Simulation summary

| Formula | Space group | Functional | E_f [eV atom⁻¹] |
|---|---|---|---|
| monoclinic MoPtS3Se | Pm, monoclinic | rVV10 | -0.43 |
| HfV2Si6 | C222 | r²SCAN | -0.41 |